First-principles data

Cs$_{2}$AgAuCl$_{6}$ (space group Fm-3m, #225) by r2SCAN+rVV10 -> bare Drude plasma energy 2.92 eV, lowest plasmon energy ħω_pl 2.08 eV, extent of the optically clear region above the plasmon energy 0.00 eV, plasmonic figure of merit −ε′/ε″ at 633 nm 0.15, fraction of incident sunlight absorbed by an opaque specimen 59 %, T$_{lum}$ (film thickness 10 nm) 88 %